Crystal & Symmetry & System & Theory & Remark & Result \\
\hline
Na3LiWO5 & P-1 & (010) surface, 11.4 Å film & GAM & doubtful: it includes the strain energy of another functional's geometry & surface energy per unit area 0.7 J m-2 \\
AgMo5(100) slab & C2/m, monoclinic & 7.7 Å slab & HSE06 & - & calculated band gap 0.0 eV \\
GaAuBrI3 & P1, triclinic & two-dimensional (2D) nanosheet, 2 ML & LDA & doubtful & hole effective mass (harmonic mean over directions) 0.907 m0 \\
MoVF6 & R-3, rhombohedral & - & r²SCAN & - & largest on-site spin moment 1.925 μ_B \\
IrNi5 & Cm & (010) surface, 5.1 Å film & GGA-PBEsol & - & density of states N(E) averaged over approximately EF ± 0.2 eV 1.891 states/eV per atom; DOS spin polarization near EF -58.24 %; largest on-site spin moment 0.915 μ_B \\
ZnMn2C(10-10) slab & P6_3/mmc, hexagonal & 7.3 Å slab & GGA-PBEsol & - & surface energy per unit area 2.6 J m-2 \\
WRe4Ta2 & C2/m, monoclinic & - & r²SCAN & - & mass density 19.46 g/cm^3; mean nearest-neighbour distance 2.710 Å; unit-cell parameter a 9.514 Å; cell parameter along the b axis 4.435 Å; lattice constant c 5.249 Å; lattice angle β of the conventional cell 96.01 degrees \\
Ni3Pt2Co(010) slab & Cm, monoclinic & 7.9 Å slab & GGA-PBEsol & - & work function Φ 4.9 eV \\
CoTa3 & Pm-3n, cubic & Au_Co defect, 1-in-8 replacement & GGA-PBEsol & - & density of states N(E) averaged over approximately EF ± 0.4 eV 0.848 states/eV per atom \\
In2SbTe(110) slab & P4/mmm, tetragonal & 12.2 Å slab & GGA-PBEsol & - & work function Φ 4.4 eV \\
YbP & Fm-3m & - & HSE06 & - & density of states N(E) averaged over approximately EF ± 0.4 eV 1.001 states/eV per atom \\
cubic cadmium peroxide & Pa-3, cubic & F_O defect, 1-in-16 replacement & rSCAN & doubtful: it includes the strain energy of another functional's geometry & substitutional energy -1.6 eV \\
TaCu & - & (101) film, about 10 Å thick ({221} on the underlying cubic axes) & MS-B86bl & - & work function Φ 4.4 eV \\
InNb5 & P4/mmm, tetragonal & V_In[0] defect, In-rich limit, 24-atom supercell & HSE06 & doubtful: it includes the strain energy of another functional's geometry & formation energy 3.0 eV \\
PdNb6Ta5(001) slab & Immm, orthorhombic & 20.6 Å slab & optPBE-vdW & - & work function Φ 4.7 eV \\
TiBaH4(11-20) slab & R-3m, rhombohedral & 5.2 Å slab & HSE06 & doubtful & electron affinity 1.4 eV \\
ordered Zn2PBr0.5Cl0.5 & I-4, tetragonal & - & GGA-PBEsol & - & atomic volume 22 Å³ per atom \\
Hg4SeTe3 & P-4m2 & Sb substituting for Se, 1 in 4 & GGA-PBEsol & doubtful & total spin magnetic moment of the cell 0.229 μ_B; largest on-site spin moment 0.022 μ_B \\
Al3Y5C4 & P4/mbm, tetragonal & - & r2SCAN+SOC & - & density of states N(E) averaged over approximately EF ± 0.4 eV 0.271 states/eV per atom \\
Sn2Pd3Sc2(11-20) slab & R3m, rhombohedral & 11.3 Å slab & r²SCAN & - & density of states N(E) averaged over approximately EF ± 0.2 eV 0.637 states/eV per atom \\
MnYMg14 & P-6m2, hexagonal & Y_Mg[0] defect (next to 10 Mg, 1 Mn and 1 Y), 32-atom supercell & HSE06 & - & density of states N(E) averaged over approximately EF ± 0.4 eV 0.423 states/eV per atom; DOS spin polarization near EF -3.95 %; total spin magnetic moment of the cell 9.117 μ_B; largest on-site spin moment 4.611 μ_B \\
Tl3SeF(010) slab & P2_1/m, monoclinic & 8.4 Å slab & LDA & - & calculated direct gap Eg,dir 1.604 eV \\
ordered Ta0.75Nb0.25W & Pmmm, orthorhombic & - & r²SCAN & - & density of states N(E) averaged over approximately EF ± 0.4 eV 0.739 states/eV per atom \\
ordered CdS0.8Se0.2(100) slab & I-4, tetragonal & 9.3 Å slab & HISS+SOC & - & electron affinity 4.4 eV \\
PtMoTi3(010) slab & Cmcm, orthorhombic & 7.9 Å slab & r²SCAN & - & surface energy per unit area 2.2 J m-2 \\
Pt4Co3W2 & C2/m, monoclinic & - & HSE06 & doubtful: the cell isn't fully relaxed & atomic volume 14 Å³ per atom \\
RuIn3 & P42/mnm & (100) surface, 7.0 Å film & r²SCAN & - & surface energy per unit area 1.5 J m-2 \\
VTe2 (vanadium ditelluride) & R3m, rhombohedral & two-dimensional (2D) nanosheet, number of layers: 1 & LDA & - & density of states N(E) averaged over approximately EF ± 0.2 eV 0.512 states/eV per atom; DOS spin polarization near EF 12.66 %; largest on-site spin moment 0.883 μ_B \\
InSc5YN7 & Cm, monoclinic & V_N[0] defect (site 7 of 7), 28-atom simulation cell, with respect to the elemental phases & r²SCAN & - & formation energy 4.2 eV \\
Sc4O(110) slab & Cmce, orthorhombic & 5.6 Å slab & GGA-PBEsol & - & work function Φ 3.0 eV \\
ordered In0.125Ga0.875P0.625As0.375 & Cm, monoclinic & V_As[0] defect (site 1 of 3), 32-atom simulation cell, with respect to the elemental phases & MS-B86bl & doubtful: it includes the strain energy of another functional's geometry & formation energy 3.1 eV \\
ScYK2Te4 & P2/m, monoclinic & V_Y[0] defect, 32-atom simulation cell, with respect to the elemental phases & MACE-MPA-0+D3(BJ) (machine-learned potential) & - & formation energy 5.9 eV \\